Simulation summary

Sr2La2O5 in Cmce, substitutional barium on the lanthanum site (Ba_La), site fraction 1/8 by DFT (PBEsol) -> energy of substitution 3.94 eV
Sc3RhGa3Si2 in P31m, substitutional lanthanum on the scandium site (La_Sc), site fraction 1/9 by r2SCAN+D3(BJ)-ATM -> energy of substitution 1.01 eV
TaS2 in R-3m, Ga substituting for Ta, 1 in 8 by r2SCAN+D3(BJ) -> energy of substitution 2.14 eV
Ca6MoO8 in I4/mmm, substitutional copper on the calcium site (Cu_Ca), site fraction 1/12 by WC (remark: doubtful: it includes the strain energy of another functional's geometry) -> energy of substitution 4.94 eV
CaIrAl4Si2 in P4/mmm, substitutional nickel on the silicon site (Ni_Si), site fraction 1/8 by DFT-LDA -> energy of substitution -0.67 eV
periclase (magnesium oxide), substitutional hafnium on the magnesium site (Hf_Mg), site fraction 1/27 by DFT (PBEsol) -> energy of substitution 4.37 eV
B-tantala in C2/c, substitutional antimony on the tantalum site (Sb_Ta), site fraction 1/8 by r2SCAN meta-GGA -> energy of substitution 5.68 eV
Cr5B6 in Cmmm, substitutional nickel on the chromium site (Ni_Cr) (site 2 of 3), site fraction 1/20 by MACE-MPA-0 (machine-learned potential) -> energy of substitution 1.27 eV